Simulation summary

* Sn$_{2}$GeSi$_{3}$N$_{8}$ (space group Pm), neutral nitrogen vacancy (site 8 of 8), 28-site supercell, all Δμ = 0 relative to the elemental phases: PBE ΔE$_{f}$ 4.64 eV
* Cd2SeTe (space group P-4m2), neutral Te vacancy, under +2% of biaxial strain in the (001) plane, 32-atom cell, from the pure elements: LDA ΔE$_{f}$ 2.62 eV
* In$_{2}$AlAs$_{2}$Sb (space group Imm2), neutral aluminum vacancy, 30-site supercell, all Δμ = 0 relative to the elemental phases: PET-OMat-S (machine-learned potential) ΔE$_{f}$ 2.49 eV
* In$_{2}$AlGaP$_{3}$As (space group Amm2), neutral phosphorus vacancy (next to 1 Al, 1 Ga and 2 In), 32-site supercell, all Δμ = 0 relative to the elemental phases: PBEsol ΔE$_{f}$ 2.73 eV
* Zn4SSeTe2 (space group Amm2), neutral Te vacancy, 32-atom cell, from the pure elements: PET-OMat-S (machine-learned potential) ΔE$_{f}$ 2.88 eV
* Hf$_{4}$C$_{3}$N (space group Pm$\bar{3}$m), neutral hafnium vacancy (next to 4 C and 2 N), 32-site supercell, all Δμ = 0 relative to the elemental phases: LAK (remark: doubtful: it includes the strain energy of another functional's geometry) ΔE$_{f}$ 6.31 eV
* Tc$_{2}$Al (space group I4/mmm), neutral technetium vacancy, in the aluminum-rich limit, using a cell of 27 atoms: PET-OMAD-S (machine-learned potential) ΔE$_{f}$ 2.48 eV
* InAlPSb (space group Pmm2), neutral antisite aluminum on the indium sublattice, 32-site supercell, all Δμ = 0 relative to the elemental phases: MACE-MPA-0+D3(BJ) (machine-learned potential) ΔE$_{f}$ -0.29 eV